Simulation summary

Crystal	Theory	Nearest-neighbour C_ads–Mo_surf distance [angstrom]	Nearest-neighbour O_ads–Mo_surf distance [angstrom]	Adsorbate C–H bond length [angstrom]	Adsorbate C–C bond length [angstrom]	Adsorbate C–O bond length [angstrom]
CHCO adsorbate on Mo(321)	rev-vdW-DF2	2.16	2.02	1.10	1.44	1.36